DFT results

[DD-r2SCAN] rutile SnO₂ (P4₂/mnm), complex formed by hydrogen in an interstitial position and a vacant tin site (Hᵢ–Vac_Sn), ground-state configuration in each charge state (remark: not checked against measurements): (3-/2-) level relative to the valence band maximum = 2.86 eV, dε(-2/-3)/dP, referenced to the VBM = 6 meV/GPa, linear pressure coefficient of E_CBM − ε(-2/-3) = 48 meV/GPa
[transition-state theory on rev-vdW-DF2//r2SCAN+rVV10] amorphous Al₂O₃ surface bearing 7.2 OH groups per nm², reaction O-H* + MoO2Cl2 → O-MoO2Cl* + HCl at a full inhibitor layer of bis(dimethylamino)dimethylsilane (bound by SiMe2(NMe2)2 + H* → SiC4H12N* + C2H7N; 1.8 per nm²), at a gas pressure of 10 Pa, in a 1.11 nm² simulation cell (remark: not checked against measurements; one patch of a glass that a learned potential made; the slab has a lower form; with estimated vibrations): Arrhenius activation energy referenced to the adsorbed state at 400 °C = 1.06 eV, base-10 logarithm of the unimolecular rate constant from the adsorbed state in s⁻¹ at 400 °C = 5.3, log10 of the back-reaction rate constant in s⁻¹ at 400 °C = 8.7, log10 of the reaction probability at 400 °C = -3.6
[PBE0-D3(BJ)/SMD//B3LYP-D4] HF-mediated Si–N bond breaking with H₃O⁺ participation in the SiF₃-NHSiH₃ cluster model of SiN_x in aqueous media, 3 additional explicit water molecules, 1 M preassociated etchant, associative pathway (remark: this method missed its lab check; in ωB97M-V/SMD it lies below a neighboring minimum, so is no barrier from that side): free energy of the hydrogen-transfer transition state TS2 with respect to the isolated reactants at 25 °C = 19.2 kJ mol⁻¹
[r²SCAN] Cu (Fm3̄m), compressed along the [110] axis, cell otherwise free to relax: d(Cu–Cu) of the most stretched bond at a compressive strain of 0% = 2.527 Å, d(Cu–Cu) of the most stretched bond at a compressive strain of 0.8% = 2.529 Å, d(Cu–Cu) of the most stretched bond at a compressive strain of 2% = 2.533 Å, d(Cu–Cu) of the most stretched bond at a compressive strain of 4% = 2.538 Å, d(Cu–Cu) of the most stretched bond at a compressive strain of 6% = 2.544 Å
[optB88-vdW//rev-vdW-DF2] reaction Ru(CH3NC(CH2)NCH3)(Me-amd)* → Ru(Me-amd)* + CH3NC(CH2)NCH3* on Ru(10-11), Me-amd: N,N'-dimethylacetamidinate (remark: this method puts whole depositions too far uphill): ΔrE for separately adsorbed species = 0.34 eV
[r2SCAN+rVV10] amorphous HfF4, reaction Hf* + F* + Al(CH3)3(g) → Hf(CH3)* + AlF(CH3)2(g) at a top Hf atom (originally bonded to 6 F), 1.39 nm² cell (remark: not checked against measurements; one site of one small amorphous model): reaction energy of the ligand's uptake = 0.20 eV
[r2SCAN+rVV10] Al(111) with 0.9 F per nm² on its terrace, etch step *AlF2 + *F → AlF3(g) (the Al is an adatom, and takes F from the terrace), 1.10 nm² cell (remark: not checked against measurements; no saddle was found): reaction barrier with respect to the path's starting point = 0.00 eV, overall activation barrier including product desorption (maximum energy increase from any state to a subsequent one) = 1.58 eV
[r²SCAN] AlIr (Pm3̄m), freestanding nanowire (growth direction [100], diameter 1.85 nm), 60 atoms per unit cell, composition Al₃₀Ir₃₀ (remark: this method missed its lab check on elements' work functions): workfunction ϕ = 4.38 eV
[r²SCAN] Σ29 (423)[11-2] symmetric tilt grain boundary in fluorite NiSi2: site-to-nucleus distance of the largest interstitial site = 2.44 Å
[r2SCAN+rVV10] amorphous Si3N4 with 4.3 NH2 and 4.3 NH per nm², reaction [C5H9O2]* + Mo(CO)6 → [C5H9O2]Mo(CO)5* + CO at a full inhibitor layer of pivalic acid (bound by tBuCOOH + NH2* → C5H9O2* + NH3; 3.4 per nm²), 1.16 nm² cell (remark: not checked against measurements; its edge-sharing tetrahedra may be unusually reactive; one patch of a glass that a learned potential made; the slab has a lower form): reaction energy before product desorption, relative to the separated reactants = 1.34 eV, reaction energy including product desorption, relative to the separated reactants = 1.39 eV
[r2SCAN-D4/SMD//B3LYP-D4] aqueous cleavage of the Si-O bond of Si(C2H5)(OH)2-OSiH3 (a cluster model of a low-k film or a silane's monolayer) by H3PO4, microsolvated by 3 extra waters, 1 mol/L etchant, associative route (remark: this method missed its lab check): Gibbs free energy barrier at 25 °C (largest rise from the reactants or any preceding minimum) = 75.9 kJ mol⁻¹, log₁₀(k_TST/s⁻¹) per bond (25 °C, [etchant] = 1 M) = -0.5
[DD-PBE0 on HSE06 geometries] anatase TiO₂ (I4₁/amd), aluminum on the titanium site (AlTi), charge 0, spin 1/2, about Cs symmetry, nucleus: Ti with 6 O at 1.84 to 2.07 Å, 2.07 Å from the atom with the most spin (remark: a lower, rearranged state exists): ⁴⁷Ti Fermi contact term a_iso = 3.04 MHz, ⁴⁷Ti anisotropic hyperfine coupling b (A∥ = a + 2b) = -0.20 MHz, ⁴⁷Ti quadrupolar coupling constant = 18.0 MHz, net spin within the atom's Voronoi cell = -0.024 electrons
[harmonic transition-state theory on r2SCAN+rVV10//rev-vdW-DF2] scission of SiF₂CH₃* into SiFCH₃* and F* on the (011) face of IrSi terminated by Si (axes b < a < c) (remark: the same calculation in rev-vdW-DF2 missed its lab check on barriers): log10 of the forward rate constant in s⁻¹ at 200 °C = 11.5, log10 of the forward rate constant in s⁻¹ at 300 °C = 11.7, log10 of the forward rate constant in s⁻¹ at 400 °C = 11.8, log10(k_rev/s⁻¹) at 300 °C, per site at unit coverages = 6.2
[transition-state theory on rev-vdW-DF2//r2SCAN+rVV10] bare Mo(110), reaction ZnEt2 → ZnEt* + Et* (ZnEt2 = diethylzinc) at a full inhibitor layer of (dimethylamino)trimethylsilane (bound by SiMe3(NMe2) → SiC5H14N* + ½ H2; 2.0 per nm²), 1.54 nm² cell, gas at 10 Pa (remark: not checked against measurements; a lower path may exist; from a constrained structure, not a true saddle; the inhibitors move aside, over an unknown barrier; the top may be a constrained point on the way into the layer; with estimated vibrations): base-10 logarithm of the unimolecular rate constant from the adsorbed state in s⁻¹ at 250 °C = 3.4
[HSE] nitrogen substituting for oxygen in amorphous indium gallium oxide with In:Ga = 2:1 (remark: a learned potential made the glass; not checked against measurements, and a related check on crystals missed; the sites that gave a value needn't be typical): standard deviation over sites of the reaction energy for filling the O vacancy from ½N₂ (charge 0 when empty, -1 when filled, Fermi level at the CBM) = 0.65 eV, standard deviation over sites of the reaction energy for filling the O vacancy from ½N₂ (charge +2 when empty, -1 when filled, Fermi level at the CBM) = 0.69 eV
[LAK on r2SCAN geometries] underdense amorphous InGaZnO₄ of density 5.53 g/cm³, O atom (bonded to 3 In and 1 Ga; to 2 In and 2 Ga without the defect; 3.97 Å from the defect) at interstitial H (charge +1; as a hydroxyl; nearest metals In at 2.6 Å, In at 2.7 Å, Zn at 2.8 Å, Zn at 3.0 Å and In at 3.1 Å) (remark: such values missed their lab check; a learned potential made the glass): electric quadrupole coupling constant C_Q of the O-17 nucleus = 2.54 MHz
[transition-state theory on rev-vdW-DF2//r2SCAN+rVV10] amorphous HfO2 with 6.7 OH per nm², MoO2Cl2 adsorbed on a full inhibitor layer of (dimethylamino)trimethylsilane (bound by SiMe3(NMe2) + H* → SiC3H9* + C2H7N; 2.5 per nm²), 1.19 nm² cell (remark: not checked against measurements; one patch of a glass that a learned potential made; with estimated vibrations): Arrhenius activation energy of molecular desorption at 400 °C = 0.78 eV, decadic logarithm of the molecular desorption rate constant in s⁻¹ at 250 °C = 10.3, decadic logarithm of the molecular desorption rate constant in s⁻¹ at 400 °C = 12.0, decadic logarithm of the molecular desorption rate constant in s⁻¹ at 550 °C = 13.0
[r2SCAN+rVV10] clean GaN(101̄0), etch step COF2(g) → COF (on 1 Ga and 1 N) + F (on 1 Ga) (COF2 breaking its C-F bond), cell area 0.99 nm² (remark: charges from the smooth valence density): Σq_Bader (gas-derived atoms, products adsorbed) = -0.47 e
[rev-vdW-DF2 on r2SCAN+rVV10 geometries] amorphous Sc2O3, reaction Sc-O + H2O → Sc-OH + H-O of one molecule with one Sc-O bond, at one 2.02 Å bond picked for a low transition state, with the attacked Sc bonded to 6 O, and the leaving O to 3 Sc at angles of 98° and 123° to the bond (remark: not checked against measurements; a learned potential made the glass; other bonds change too; the search is unsure in glasses with a metal): energy of the unreacted molecule adjacent to the bond vs. the isolated molecule and guest-free glass = 0.04 eV
[DD-PBE0] Cl interstitial in amorphous Ga-Zn-O (Ga:Zn = 5:1), form at this site for q = -1: chloride ion, bonds: Cl–Ga 2.34 Å and Cl–Ga 2.42 Å, EC − EF = 0 eV, reference: ½Cl₂ (remark: a learned potential made the glass; not checked against measurements; one site in one model): formation energy of the defect in the -1 charge state = -1.63 eV
[r²SCAN] α-quartz SiO₂, yttrium on the silicon site (YSi), charge -1, atom: Si with 4 O at 1.57 to 1.64 Å, 3.3 Å from the defect: ground-state Bader charge of Si = 3.21 e, change in Si Bader charge relative to the perfect crystal = -0.02 e
[LAK on r2SCAN geometries] amorphous oxide with a metal composition of In:Ga:Zn = 1:2:1, O atom (neighbours Ga at 1.81 Å (which has 4 O), In at 2.10 Å (5 O), In at 2.19 Å (6 O); 2.87 Å from the defect) at an O vacancy (charge +2; the missing O was bonded to 1 In, 1 Ga and 1 Zn; nearest metals Zn at 2.1 Å, Ga at 2.7 Å, In at 2.9 Å, Zn at 3.4 Å and Ga at 3.5 Å) (remark: such values missed their lab check; a learned potential made the glass; includes a lasting rearrangement of the glass): electric quadrupole coupling constant C_Q of the O-17 nucleus = 4.11 MHz, ηQ = 0.67
[rev-vdW-DF2] RuH₂(PF₃)₃* on mixed Ru/Si-terminated RuSi(110) (CsCl structure): d_min(Ru–Si), adsorbate Ru to surface Si = 2.49 Å, shortest Ru_ads–Ru_surf distance = 3.01 Å, d_min(H–Ru), adsorbate H to surface Ru = 1.78 Å, length of the longest Ru-P bond within the adsorbed species = 2.25 Å, F–P bond distance in the adsorbate = 1.58 Å, Ru–H bond distance in the adsorbate = 1.82 Å
[PBEsol (partly with r2SCAN force constants) + T-matrix and Boltzmann transport] 2H-AlN, tungsten on the aluminum site (WAl), charge state +1, 2 unpaired electrons, free-carrier scattering neglected, defect concentration 1 × 10²⁰ cm⁻³ (remark: the same calculation in r2SCAN missed its lab check on dopants that give free carriers; the defect's scattering is probably a little low; leaves out scattering by the defect's spin or reorientation): lattice thermal conductivity perpendicular to the c axis at 300 K = 95.6 W/m·K, c-axis lattice thermal conductivity κL at 300 K = 100 W/m·K
[r²SCAN] C (Fd-3m), interstitial C next to interstitial H, charge -1, Cs symmetry, local vibrational mode: the 4th highest of 7 found about its light atoms, a bend or wag of H across its bond to C: mode kinetic energy fraction on the defect H = 0.88, fraction of the mode's kinetic energy on one C atom 1.44 Å from the defect C (larger fraction of 2 such atoms) = 0.04, fraction of the mode's kinetic energy on a C atom 1.44 Å from the defect C (smaller fraction of 2 such atoms) = 0.03, displacement angle θ relative to ⟨110⟩ (defect H) = 10 °
[GGA-PBEsol] wurtzite ZnO with Mg on 33.3% of the cation sites, (0001) film at -1% biaxial strain, one quasi-random Zn32Mg16O48 cell (remark: not checked against measurements): c-axis longitudinal speed of sound under open-circuit conditions = 6.93 km s⁻¹
[r2SCAN-D4/SMD//B3LYP-D4] H₃PO₄ pathway for Si–O cleavage of the SiO_xN_y model cluster Si(NH₂)₃-OSiH₃ in water, microsolvated by 3 extra waters, 1 mol/L etchant, associative route (remark: this method missed its lab check; the change with temperature is unreliable; probably overstates the barrier, as another protonated group would leave first): log₁₀(k_TST/s⁻¹) per bond (80 °C, [etchant] = 1 M) = -3.8, log₁₀(k_TST/s⁻¹) per bond (160 °C, [etchant] = 1 M) = -0.8
[PBEsol ΔSCF on HSE06 geometries] amorphous SiO₂/amorphous InGaZnO₄ heterostructure, O atom (bonded to 1 H at 0.97 Å, 1 Si at 1.65 Å and 1 In at 2.30 Å; bonded to the added H; 1.0 Å into the amorphous SiO2 from the interface) at interstitial H (charge +1; 1.8 Å into the amorphous SiO2 from the interface) in a stack (remark: atoms' shifts narrowly missed their lab check; one small model of the interface; includes a wider rearrangement of the stack): O 1s BE shift vs. the same atom without the defect = 2.92 eV, O 1s initial-state shift referenced to the same atom without the defect = 2.24 eV, contribution of final-state screening to the oxygen 1s XPS shift compared with the same atom without the defect = 0.68 eV
[r²SCAN] surface formed when 6.8 F atoms per nm² are added to clean Si(100) with p(2×2) dimer buckling, recoil ejection of SiF from the surface, outward momentum normal to the surface imparted to the entire SiF moiety, attached via 3 Si–Si bonds with its Si lying 1.51 Å beneath the topmost atom, 1.18 nm² simulation cell, 0 K (remark: Bader's method divides the host's own bonds unreliably): Bader charge on the kicked Si atom before the kick = 0.82 e, pre-recoil average Bader net charge of the silicon atoms bonded to it = 0.26 e
[r2SCAN-D4/SMD//B3LYP-D4 with no outer waters] the aqueous equilibrium [In(H2O)6]³⁺ + C8H4O4²⁻ ⇌ [In(C8H5O4)(OH)(H2O)4]⁺ + H2O, ligand, in any protonation state: phthalate (remark: the same calculation in ωB97M-V/SMD missed its lab check; the method's mean absolute error on like measurements is 8.8 log units): binding constant expressed as log10 K at 25 °C = 17.8
[RPBE//rev-vdW-DF2] reaction Ta(CH3)3Cl2(g) + 6 SiH3Cl(g) → TaSi2(s) + 3 SiH2Cl2(g) + SiCl2(g) + 9/2 H2(g) + 3 CH4(g) (remark: this method missed its lab check, putting depositions too far uphill): reaction energy (electronic) = -2.67 eV, free energy of reaction, ΔGr, at 200 °C and a partial pressure of 1 bar for each gas = -4.77 eV, free energy of reaction, ΔGr, at 300 °C and a partial pressure of 1 bar for each gas = -5.20 eV, free energy of reaction, ΔGr, at 400 °C and a partial pressure of 1 bar for each gas = -5.64 eV
[r2SCAN ΔSCF on r2SCAN+rVV10 geometries] clean C54-TiSi₂(001), Ga atom (bonded to 3 C, and to Si and Ti of the surface) of intact adsorbed GaMe3, 0.64 nm⁻² coverage (remark: not checked against measurements; the thin slab distorts; the surface is metastable, as it has a lower form; at best metastable, as a reacted form is lower): core-level Ga 2p3/2 binding-energy shift (relative to Ga bonded to 3 C in gaseous GaMe3, after adding the adsorbate-free surface's work function) = -3.10 eV, initial-state part of the Ga 2p3/2 shift (relative to Ga bonded to 3 C in gaseous GaMe3, after adding the adsorbate-free surface's work function) = -0.14 eV, final-state (screening) part of the Ga 2p3/2 shift (relative to Ga bonded to 3 C in gaseous GaMe3, after adding the adsorbate-free surface's work function) = -2.96 eV